First-principles data

formula; case; method; Bader atomic charge of the C atom taking part in the reaction, at the transition state [e]
bare Ru(0001) slab; "reaction Ru(tmm)(CO)3 → Ru(tmm)(CO)2* + CO* (Ru(tmm)(CO)3 = tricarbonyl(trimethylenemethane)ruthenium) at a full inhibitor layer of 3-hexyne (bound by hexyne → C6H9* + ½ H2; 3.2 per nm²), A = 1.57 nm² per cell"; r2SCAN+rVV10; 1.11